r2SCAN meta-GGA run on Rh2LaB2 (I4/mmm, #139) finished: mean imaginary dielectric constant ε₂ due to interband transitions at wavelengths of 800 to 2500 nm = 16